Calculated properties

* Nb2CN (space group Pm), -3% equibiaxial strain in (100): r2SCAN lattice constant a 6.447 Å, lattice constant b 3.052 Å, lattice constant c 8.666 Å, density 8.251 g/cm³, mean distance to the nearest neighbour 2.152 Å, longest distance from Nb to its first shell of neighbours 2.307 Å
* fcc Ir (space group Fm-3m): PBEsol lattice constant a 3.828 Å, density 22.75 g/cm³, mean distance to the nearest neighbour 2.707 Å; vs observed: a = 3.839 Å (293 K), density 22420 kg/m³ (fcc, 290 K)
* PtCo3SiS2 (space group R-3m): PBEsol lattice constant a 4.852 Å, lattice constant c 13.44 Å, density 8.438 g/cm³, mean distance to the nearest neighbour 2.256 Å
* MgZn4O5 (space group C2/m), -1% equibiaxial strain in (001): r2SCAN lattice constant a 9.878 Å, lattice constant b 2.982 Å, lattice constant c 7.389 Å, density 6.370 g/cm³, mean distance to the nearest neighbour 2.104 Å, shortest distance from Zn to its first shell of neighbours 2.110 Å